Computed values

Calculations on a neutral C vacancy defect in CoCO3 (space group R-3c, rhombohedral) (30 atoms/cell) with PBEsol (remark: not the ground state) yield a computed energy of the lowest unoccupied state relative to the highest occupied state of 0.000 eV. With HSE03, we obtain for a neutral B self-interstitial in GaBSb2 (space group P-4m2, tetragonal) (64 atoms/cell) (remark: doubtful: the step to a band edge, which was taken from another method's bands, may not hold here) a computed energy of the lowest unoccupied state relative to the highest occupied state of 0.000 eV. With PBEsol, we obtain for Fe substituting for V (site 2 of 2) in TaVP2 (space group C2) (16.7% Fe) (remark: doubtful: the moment doesn't fit the electron count, so bands are partly filled on this k-mesh) a computed energy of the lowest unoccupied state relative to the highest occupied state of 0.000 eV. With PBE, we obtain for a neutral P self-interstitial in In3P2Sb (space group P3m1, trigonal) (biaxial ε_∥ = +2% in (0001) ({111} in cubic indices), 24 atoms/cell) a computed energy of the lowest unoccupied state relative to the highest occupied state of 0.000 eV. Calculations on scandium aluminum nitride (Sc5AlN6) (space group P2/m, monoclinic) with PBEsol yield a computed energy of the lowest unoccupied state relative to the highest occupied state of 0.052 eV. With PBE, we obtain for Sn2STe (space group R-3m) a computed energy of the lowest unoccupied state relative to the highest occupied state of 0.000 eV. Calculations on W-site Bi (next to 6 Te) in WSeTe (space group P-6m2, hexagonal) (1 out of 8) with r²SCAN+D3(BJ) yield a computed energy of the lowest unoccupied state relative to the highest occupied state of 0.000 eV. Calculations on a neutral As vacancy defect in gallium arsenide (GaAs) (space group Cmc21, orthorhombic) (biaxial ε_∥ = +1% on (10-10), 32 atoms/cell) with r2SCAN (remark: doubtful: the moment doesn't fit the electron count, so bands are partly filled on this k-mesh) yield a computed energy of the lowest unoccupied state relative to the highest occupied state of 0.000 eV. With LDA, we obtain for F-site O in rhombohedral FeF3 (1 out of 24) (remark: not the ground state; doubtful: the moment doesn't fit the electron count, so bands are partly filled on this k-mesh) a computed energy of the lowest unoccupied state relative to the highest occupied state of 0.000 eV. With LDA, we obtain for neutral Zr on the Se site (site 2 of 3) in HfZrSSe3 (space group P3m1, trigonal) (24 atoms/cell) a computed energy of the lowest unoccupied state relative to the highest occupied state of 0.000 eV. With LAK, we obtain for O-site N (next to 1 Hf and 1 Ti) in HfGeTi2O8 (space group P3, trigonal) (x_N = 12.5%) (remark: doubtful: the run may have ended in a false, metastable or unconverged electronic or spin state) a computed energy of the lowest unoccupied state relative to the highest occupied state of 0.000 eV. Calculations on Pt-site Fe (next to 2 S and 2 Te) in PdPt3S3Te (space group Pm, monoclinic) (x_Fe = 16.7%) with HSE06 (remark: doubtful: the moment doesn't fit the electron count, so bands are partly filled on this k-mesh) yield a computed energy of the lowest unoccupied state relative to the highest occupied state of 0.000 eV, a net spin magnetic moment per cell of 3.75 μ_B and a maximum site-projected spin moment of 3.217 μ_B. Calculations on a neutral N self-interstitial in β-Si3N4 (28 atoms/cell) with HSE06@PBE yield a computed energy of the lowest unoccupied state relative to the highest occupied state of 2.212 eV, a net spin magnetic moment per cell of 1 μ_B and a maximum site-projected spin moment of 0.162 μ_B. Calculations on a neutral S vacancy (next to 4 Hg) in Hg2Zn3S2Te3 (space group Cm) (30-atom cell) with HSE06 yield a computed energy of the lowest unoccupied state relative to the highest occupied state of 0.000 eV. Calculations on Ge substituting for Si (next to 6 Co, 1 Ir and 6 Si) in IrCo3Si4 (space group R3) (25% Ge) with r2SCAN yield a computed energy of the lowest unoccupied state relative to the highest occupied state of 0.000 eV. With r²SCAN+rVV10, we obtain for SnSb2Se2Te2 (space group R3m, rhombohedral) a computed energy of the lowest unoccupied state relative to the highest occupied state of 0.142 eV. Calculations on Ga-site Zn in gallium antimonide (GaSb) (space group P3m1, trigonal) (1 out of 18) with PBE yield a computed energy of the lowest unoccupied state relative to the highest occupied state of 0.000 eV. Calculations on Mg-site Fe (site 2 of 2) in magnesium cadmium oxide (Mg3CdO4) (space group P4/mmm, tetragonal) (1-in-12 doping, with -2% equibiaxial strain parallel to (001)) with PBEsol0 yield a computed energy of the lowest unoccupied state relative to the highest occupied state of 2.749 eV, a net spin magnetic moment per cell of 4 μ_B and a maximum site-projected spin moment of 3.665 μ_B. With optB86b-vdW, we obtain for a neutral In vacancy in CuPt-ordered InGaAs2 (space group R3m) (28-atom cell) a computed energy of the lowest unoccupied state relative to the highest occupied state of 0.000 eV. With rSCAN, we obtain for Br substituting for S in BaSeS (space group Cc) (1 in 8) a computed energy of the lowest unoccupied state relative to the highest occupied state of 0.000 eV. Calculations on Hg-site Ga in potassium mercury arsenide (KHgAs) (space group P63/mmc, hexagonal) (1 out of 8) with r²SCAN+D3(BJ) (remark: doubtful: the moment doesn't fit the electron count, so bands are partly filled on this k-mesh) yield a computed energy of the lowest unoccupied state relative to the highest occupied state of 0.000 eV. Calculations on a neutral Ge self-interstitial in Ge3Si (space group R3m, rhombohedral) (28 atoms/cell) with LDA yield a computed energy of the lowest unoccupied state relative to the highest occupied state of 0.000 eV. Calculations on Cd-site In (next to 4 Te) in ZnCd3Se2Te2 (space group P3m1, trigonal) (1 out of 12) with PW91 yield a computed energy of the lowest unoccupied state relative to the highest occupied state of 0.000 eV. Calculations on a neutral S vacancy defect in MoSSe (space group P-6m2, hexagonal) (24 atoms/cell) with optB86b-vdW yield a computed energy of the lowest unoccupied state relative to the highest occupied state of 0.037 eV.